DFT results

| Formula | Symmetry | System | Functional | Remark | Result |
|---|---|---|---|---|---|
| amorphous InGaZnO4 of low density (5.24 g/cm³) | - | O atom (bonded to 3 In and 1 Zn at 1.98 to 2.23 Å), defect-free, quenched sample 1 | r²SCAN with semicore states | such values missed their lab check; a learned potential made the glass | C_Q(¹⁷O) -2.32 MHz |
| α-cristobalite SiO2(101) with 4.9 single silanols per nm² | - | surface O atom (bonded to H and Si, and to Hf of the adsorbate; level with the adsorbate-free surface's top heavy atom) beside the adsorbed product of the step O-HfI3* + H2S → O-HfI2(SH)* + HI (earlier: HfI4 binds at O-H and loses I as HI), coverage 0.61 per nm² | PBEsol ΔSCF on r²SCAN+rVV10 geometries | its lab check passed, but had no case like this; the product may have lower forms | binding energy E$_{b}$ of the oxygen 1s level with respect to the vacuum level of the surface without adsorbates (calibrated to one measured line) 539.32 eV; O 1s BE shift from the substrate signal 1.38 eV |
| adsorbed C$_{2}$H$_{2}$ on Rh(111) with preadsorbed CHC at 3.0 per nm² | - | periodic surface cell of 1.01 square nanometres | RPBE//rev-vdW-DF2 | the same calculation in rev-vdW-DF2 missed its lab check on clean surfaces | E$_{ads}$ (negative if bound) -1.88 eV; change in adsorption energy relative to the clean surface (positive = weaker binding) 0.22 eV |
| rhombohedral Sb2Te3 | R-3m | B on Sb's site | DD-RSH-CAM | - | nearest-neighbor B-Te distance (charge state 0) 2.18 Å; B off-site displacement, q = 0 1.28 Å |
| surface reaction Al(CH$_{3}$)F_ads → Al(CH$_{3}$)_ads + F_ads on single-crystal Mo(111) | - | - | rev-vdW-DF2 | this method missed its lab check | E$_{a}$ from the adsorbed reactant 0.58 eV |
| free-standing α-Al$_{2}$O$_{3}$ in the corundum structure (R-3c, (11-20) slab, thickness = 3 cation layers) | - | orientation given in the axes of a 4.8 × 4.8 × 13.0 Å cell, both faces clean | HSE06 on r²SCAN+rVV10 geometries | not checked against measurements; it may have no barrier to the lower form; only metastable | E$_{surf}$ (mean of both faces) 2.09 J/m^2; energy relative to the bulk α (corundum, R-3c) phase 772.0 meV per cation; abs(E$_{vac}$(top face) − E$_{vac}$(bottom face)) 0.00 eV |
| Ru(cymene) adsorbed on Ru(10-11) | - | cymene: p-cymene | rev-vdW-DF2 | - | net charge of the adsorbed species by Bader analysis 0.23 e; change in work function due to adsorption of one adsorbate per 1.59 nm² -1.03 eV; highest harmonic wavenumber of the adsorbate 3118 cm⁻¹ |
| star-C4 adsorbed on Al/Ir-terminated IrAl(110) | - | star-C4: three bare carbon atoms around a fourth | rev-vdW-DF2 | - | net charge of the adsorbed species by Bader analysis -1.94 e; change in work function due to adsorption of one adsorbate per 1.02 nm² -0.05 eV; highest harmonic wavenumber of the adsorbate 1098 cm⁻¹ |
| antipolar orthorhombic (Pbca) Hf0.5Zr0.5O2 with S on 3.12% of the anion sites | - | 0 GPa, Hf$_{16}$Zr$_{16}$O$_{62}$S$_{2}$ quasirandom supercell, single configuration | DFT (LDA) | not checked against measurements | relative energy with respect to the ferroelectric Pca2_1 phase -21.6 meV per formula unit |
| nitrogen substituted on the oxygen site at the 180° domain wall on (010) in ferroelectric Pca2_1 Hf$_{0.5}$Zr$_{0.5}$O$_{2}$ | - | cations ordered in alternating (001) layers, wall conserving the tetragonal pattern and polar-layer registry, q = -1 defect on a 4-coordinate O site, (0.25, 0.25, 0.25) in the paraelectric parent cell, one per 53 Å² of wall, switching path with O inside its cation tetrahedron throughout | PBEsol on r²SCAN+rVV10 geometries | not checked against measurements; uncorrected for its images' field, which can attract the wall | energy barrier for the domain wall to step through the defect in the easier direction 0.102 eV; energy barrier for the DW to step through the point defect, hard direction of motion 0.322 eV; ΔE$_{barrier}$ for the DW to pass the defect, overall, easier direction 0.347 eV; overall DW propagation barrier across the defect site (harder direction) 0.361 eV |
| In-Ga-Zn oxide (amorphous, 3:1:2 metal atomic ratio) | - | In atom (bonded to 4 O at 2.03 to 2.07 Å), defect-free, melt-quenched sample 3 | DFT-r2SCAN | such values missed their lab check, which had only other elements; a learned potential made the glass | ¹¹⁵In quadrupolar coupling constant C_Q -126 MHz; electric-field-gradient (EFG) asymmetry η 0.35 |
| NH$_{2}$/NH-terminated amorphous Si$_{3}$N$_{4}$ (4.3 NH$_{2}$/nm², 4.3 NH/nm²) | - | reaction Mo(C6H6)2 → Mo(C6H6)* + C6H6 at a full inhibitor layer of acetic acid (bound by AcOH + NH2* → C2H3O2* + NH3; 4.3 per nm²), 10 Pa gas pressure, 1.16 nm² cell | transition-state theory on r²SCAN+rVV10 | not checked against measurements; a structure isn't fully relaxed; from a constrained structure, not a true saddle; its edge-sharing tetrahedra may be unusually reactive; one patch of a glass that a learned potential made; the slab has a lower form; the true top may be higher; with estimated vibrations | lg(r$_{net}$ / s⁻¹) per site, competing pathways excluded, T = 150 °C -11.8; lg(r$_{net}$ / s⁻¹) per site, competing pathways excluded, T = 250 °C -8.9; lg(r$_{net}$ / s⁻¹) per site, competing pathways excluded, T = 350 °C -7.0 |
| Co at the Σ5 (310)[001] symmetric tilt grain boundary in fcc Cu | - | one solute atom per 0.81 nm² | DFT-r2SCAN | only its sign was checked against measurements | Δ(2γ_int) per solute atom in the Rice-Wang model, solute at its most stable site on either fracture surface (negative = embrittling) 0.11 eV; work of separation with solute minus that without, per area (solute at the most stable site of either fracture surface) 0.02 J/m^2 |
| substitutional ruthenium on an tungsten site in a-Ta$_{40}$W$_{35}$Si$_{25}$ | - | mean of the per-site values | PBEsol on r²SCAN geometries | not checked against measurements; a learned potential made the glass; only 2 sites gave a value; sites were chosen for an easy hop of the host's atom | solute–vacancy binding energy for an adjacent W vacancy (positive = attraction) 0.15 eV; hopping barrier to a neighbouring vacant W site 1.28 eV; vacancy-mechanism activation energy referenced to W self-diffusion, ΔE$_{m}$ − E$_{b}$ with E$_{b}$ positive for attraction -0.36 eV |
| the gas-phase reaction cyclo[C(CH2CH3)(SiI3)CHCHCHCH] → EtCp + SiI3 | - | - | a collision-limit estimate on CCSD(T)//PBE0-D3(BJ) with Lindemann falloff | not checked against measurements | log10(k$_{max}$ / s⁻¹) at 300 °C in 100 Pa N$_{2}$, with k$_{max}$ an upper bound on the rate constant -4.8 |
| monoclinic HfO2 | P21/c | C on O's site, on the O site with 3 Hf neighbours at a mean 2.08 Å, net spin 1 μB at charge +5 and 0 μB at charge +4 | DFT-r2SCAN | it has rearranged away from the named sites; one charge is never the lowest (negative U); other motions may carry the capture; one vibration describes it poorly; the carrier changes its orbital on the way; from an extrapolated curve; such barriers missed their lab check, and real ones can be far lower | activation barrier for capture of an electron at charge +5, Marcus model 0.11 eV |
| MoCl$_{5}$ adsorbed on Si(111)-(1×1)-H with monolayer H termination of the top Si atoms | - | molecularly adsorbed at 0.87 per nm² | RPBE-D3//r²SCAN+rVV10 | not checked against measurements; the gap nearly closes, so it's sensitive to the cell and method | adsorption energy E$_{ads}$ (negative = exothermic) -0.56 eV |
| gas-phase reaction PdF2 → PdF + F | - | - | ωB97M-V//PBE0-D3(BJ) | not checked against measurements; spin-orbit coupling is treated only roughly; a ground state's spin is unsure | reaction enthalpy for bond cleavage at 298 K 281.6 kJ mol⁻¹; ΔG (298 K, 1 bar) 242 kJ mol⁻¹; ΔG (500 K, 1 bar) 215 kJ mol⁻¹; ΔG (700 K, 1 bar) 189 kJ mol⁻¹ |
| polar orthorhombic (Pca21) Hf0.5Zr0.5O2 with Sc on 6.25% of the cation sites and compensating vacancies on 1.56% of the O sites | - | clamped to the polar phase's (001) plane at -3% biaxial strain, in its own lowest orientation, one quasi-random Hf15Zr15Sc2O63 cell | DFT (LDA) | not checked against measurements | computed electronic band gap (counting any defect levels) 3.46 eV |
| an O vacancy in a stack of monoclinic HfO2(010) between TiN(001) electrodes | - | 4.4 Å from the electrode's outer plane at interface 1, in the monoclinic HfO2, at a site bonded to 4 Hf, 9.4×10¹³ per cm² | DFT-r2SCAN | one site in one model; another form of the defect shifts it differently; only its sign was checked against measurements | shift in electron barrier height (positive if the EWF increases) 0.11 eV |
| eta-AuSn4 | Ccce | r2SCAN structure, axes c < a < b | HSE06 + Boltzmann transport with a constant mean free path | the same calculation in r2SCAN missed its lab check | apparent carrier conc. n$_{Hall}$ at 295 K (from magnitude of avg. R$_{H}$) 23.1 ×10²² cm⁻³; Hall mobility at 295 K normalized to a 1 nm mean free path 0.190 cm² V⁻¹ s⁻¹ |
| gas-phase dissociation GeCl2(OtBu) → GeCl2 + OtBu | - | - | r²SCAN-D4//ωB97X-D3(BJ) | not checked against measurements | BDE(0 K) 1.79 eV |
| NiSi2 | Fm-3m | free-standing 1.71 nm thick (110) film, 9 atomic layers, 300 K, current along [1-10] | PBEsol on rescaled r²SCAN geometries | not checked against measurements | Sharvin conductance per width G$_{Sh}$/W at a Fermi-level offset of -0.2 eV 8.73 G₀/nm; Sharvin conductance per width G$_{Sh}$/W at a Fermi-level offset of -0.1 eV 9.34 G₀/nm; Sharvin conductance per width G$_{Sh}$/W at a Fermi-level offset of +0.1 eV 10.5 G₀/nm; Sharvin conductance per width G$_{Sh}$/W at a Fermi-level offset of +0.2 eV 11.3 G₀/nm |
| an isolated pair of neutral Sr and Sb atoms | - | lowest electronic state found, classical scattering by the repulsive part of the potential, by centre-of-mass energy | scalar-relativistic MP2 | not checked against measurements | momentum-transfer cross section at 100 eV 5.56 Å²; momentum-transfer cross section at 300 eV 3.39 Å²; momentum-transfer cross section at 1000 eV 1.86 Å²; momentum-transfer cross section at 3000 eV 0.979 Å² |